Calculated properties

1. HfZrCN (Cm, #8): PW91 (remark: doubtful: it includes the strain energy of another functional's geometry) total energy minus that of the P2/m configuration in which 25% of pairs are unlike -0.005 meV/atom